| crystal | symmetry | functional | result |
|---|---|---|---|
| cubic Mo₂CaO₄ | Fd3̄m | PBEsol+DMFT at 600 K, paramagnetic | largest instantaneous local moment along one axis by DMFT 2.89 μB; paramagnet's largest lasting local moment along one axis by DMFT 2.71 μB; gap of the paramagnet by DMFT 1.5 eV |
| tetragonal Mo₃Sr₄O₁₀(001) surface | I4/mmm | r²SCAN | surface energy 0.8 J/m² |
| monoclinic In₂ZnCu₂S₅ | Cm | r²SCAN | density 4.63 g/cm³; energy above competing phases 12 meV/atom; cohesive energy 3.58 eV/atom |
| monoclinic SnK₂Te₄ | P2₁/c | HSEsol | computed band gap 1.6 eV |